Calculated properties

formula	space group	theory	remark	result
tetragonal AgOPrSe	P4/nmm, no. 129	HSE	4f levels left out	calculated band gap 2.1 eV
orthorhombic BFe3O5	Pnma, no. 62	HSE	-	calculated band gap 1.1 eV
Cr3MnB4	Pmm2	r²SCAN	-	net moment 0.0 μB per atom
Ba3Fe2TeO9	P63mc	r2SCAN+U	-	volume 14 Å³ per atom
Ba2CdP2	Cmc21	r2SCAN+rVV10	-	electrons per atom (filled shells, Ba 5p) 6.0; band centre from the valence band top (filled shells, Ba 5p) -13.00 eV; electrons per atom (filled shells, Cd 4d) 10; band centre from the valence band top (filled shells, Cd 4d) -8.51 eV; electrons per atom (filled shells, P 3p) 4.8; band centre from the valence band top (filled shells, P 3p) -1.37 eV
orthorhombic ordered Sr0.5Ca1.5Au	Pmc2_1, no. 26	r²SCAN	-	mean Bader basin volume (Sr) 23.0 Å³; mean Bader basin volume (Ca) 17.3 Å³; mean Bader basin volume (Au) 52.8 Å³
tetragonal Ge2Pt2Sr	I4/mmm, no. 139	r²SCAN	-	volume 20 Å³ per atom
tetragonal RhTa5W4	P4/mmm, no. 123	r²SCAN	-	unscreened plasma energy of free electrons 5.08 eV; least unscreened plasma energy over polarisations 4.23 eV; lowest plasmon 23.54 eV; plasmonic quality −ε1/ε2 at 633 nm 0.26; sunlight absorbed by an opaque piece 36 %; daylight through a 10 nm film 23 %